Simulation summary

[r²SCAN molecular dynamics] SiO2 α-cristobalite (101) with 4.9 Q3 silanols per nm², subsequently modified by adding 4.9 HCl per nm², recoil ejection of HCl from the surface, 0 K, 1.63 nm² cell, one trajectory, 0.6858 eV kick of HCl as one unit along the outward surface normal, not covalently bound, H 0.34 Å beneath the topmost atom: net spin moment inside the atomic spheres of the HCl at 28.3 fs = 0.00 μB, net spin moment inside the atomic spheres of the HCl at 56.8 fs = 0.00 μB, net spin moment inside the atomic spheres of the HCl at 89.8 fs = 0.00 μB, net spin moment inside the atomic spheres of the HCl at 128.8 fs = 0.00 μB, net spin moment inside the atomic spheres of the HCl at 170.8 fs = 0.00 μB, net spin moment inside the atomic spheres of the HCl at 220.3 fs = 0.00 μB